GaSiP [R3m]
functional: optB88-vdW
remark: doubtful
electron effective mass: 0.15 m₀